Simulation summary

ordered Mg$_{0.5}$Zn$_{0.5}$Te (space group Pmc2$_1$) by AM05 → one-third of the trace of the high-frequency dielectric tensor 6.880, long-wavelength index of refraction (isotropic average) 2.623
lithium tetrathioantimonate (space group P$\bar{4}$3m), -0.5% isotropic strain within the (001) plane by PBEsol (remark: doubtful) → one-third of the trace of the high-frequency dielectric tensor 4.741, long-wavelength index of refraction (isotropic average) 2.177
MgCdTe2 (space group Pm) by r2SCAN → one-third of the trace of the high-frequency dielectric tensor 5.809, long-wavelength index of refraction (isotropic average) 2.410
CsNaOsO$_4$ (cesium sodium osmium oxide) (space group I$\bar{4}$) by r2SCAN+D3(BJ)-ATM → one-third of the trace of the high-frequency dielectric tensor 2.454, long-wavelength index of refraction (isotropic average) 1.567
AuClI$_2$Na$_4$ (space group P2/m) by r2SCAN+D4 → one-third of the trace of the high-frequency dielectric tensor 3.585, long-wavelength index of refraction (isotropic average) 1.893
Ge$_2$PbTe$_3$ (space group Cm), -1% isotropic strain within the (001) plane by r2SCAN (remark: doubtful) → one-third of the trace of the high-frequency dielectric tensor 22.92, long-wavelength index of refraction (isotropic average) 4.788
LiLaRhSb (space group F-43m) by PBEsol (remark: doubtful) → one-third of the trace of the high-frequency dielectric tensor 21.36, long-wavelength index of refraction (isotropic average) 4.622
YPdP (yttrium palladium phosphide) (space group F$\bar{4}$3m) by EV93 (remark: doubtful) → one-third of the trace of the high-frequency dielectric tensor 14.66, long-wavelength index of refraction (isotropic average) 3.829
ordered Ba$_{0.5}$Sr$_{0.5}$O$_2$ (space group Pmmm), superlattice with a 1 + 1 repeat by r2SCAN → one-third of the trace of the high-frequency dielectric tensor 3.094, long-wavelength index of refraction (isotropic average) 1.759
Cs4H4Se3S (space group Cm) by r2SCAN+D3(BJ)-ATM → one-third of the trace of the high-frequency dielectric tensor 2.806, long-wavelength index of refraction (isotropic average) 1.675
InGaAlBAs4 (space group I-4) by PBEsol (remark: doubtful) → one-third of the trace of the high-frequency dielectric tensor 13.07, long-wavelength index of refraction (isotropic average) 3.616
ZnSnSe$_3$ (zinc tin selenide) (space group R$\bar{3}$) by r2SCAN (remark: doubtful) → one-third of the trace of the high-frequency dielectric tensor 8.355, long-wavelength index of refraction (isotropic average) 2.890
BrClILi$_3$ (space group Cc) by PBEsol+D3(BJ) → one-third of the trace of the high-frequency dielectric tensor 2.917, long-wavelength index of refraction (isotropic average) 1.708
Al$_2$As$_2$GaSb (space group I$\bar{4}$m2) by PBEsol (remark: doubtful) → one-third of the trace of the high-frequency dielectric tensor 12.47, κ$_l$,avg (300 K) 27.26 W/mK, κ$_L$ perpendicular to c at 300 K 29.60 W/mK, average lattice thermal conductivity of the isotopically pure crystal at 300 K 27.62 W/mK, long-wavelength index of refraction (isotropic average) 3.531
LaY$_3$In$_4$S$_{12}$ (lanthanum yttrium indium sulfide) (space group Pm) by PBEsol → one-third of the trace of the high-frequency dielectric tensor 8.652, long-wavelength index of refraction (isotropic average) 2.941
Li2SrO2 (space group P-3m1) by r2SCAN → one-third of the trace of the high-frequency dielectric tensor 3.176, long-wavelength index of refraction (isotropic average) 1.782, signed birefringence (n$_ε$ − n$_ω$) -0.032